Computed values

When NH₃ adsorbed on (211)-oriented rhodium after prior adsorption of 1.7 C₅H₅ groups per nm² (periodic surface cell of 1.78 square nanometres) is calculated with rev-vdW-DF2 (remark: the search may have missed a lower arrangement of the layer), the net Bader charge on the adsorbate is 0.15 e, the work function change on adsorption is -0.33 eV and the highest harmonic wavenumber of the adsorbate is 3454 cm-1.